- fluorinated monoclinic HfO₂(1̄11) surface at a F coverage of 18.3 nm⁻², reaction Hf(NMe2)* + F* + Ga(NMe2)3(g) → Hf(NMe2)2* + GaF(NMe2)2(g) at a top Hf atom (originally bonded to 6 F; already out on the surface, 6.3 Å from its lattice site), restructured surface, 1.31 nm² supercell: RPBE//r²SCAN+rVV10 (remark: not checked against measurements; includes a rearrangement of the surface; the surface has many rebuilt forms, and lower ones may exist; the surface is metastable, as it has a lower form) reaction energy of ligand uptake 0.52 eV
- adsorbate-free amorphous Al₂O₃, reaction AlCl3(PMe3)* + PMe3(g) → AlCl3(PMe3)2* at a top Al atom (originally bonded to 3 O), 1.11 nm² slab cell: HSE06-D3(BJ)//r²SCAN+rVV10 (remark: not checked against measurements; a state may be metastable; crowded by its periodic images; one patch of a glass that a learned potential made) reaction energy of ligand uptake -0.41 eV